* SrNi4Sn2 (101) [I4/mcm], thickness t = 8.2 Å: DFT (PBEsol) surface formation energy 1.3 J m-2
* In3GaPSb3 (11-20) [R3m], thickness t = 6.6 Å: hybrid DFT (HSE06) (remark: doubtful: it includes the strain energy of another functional's geometry) surface formation energy 0.5 J m-2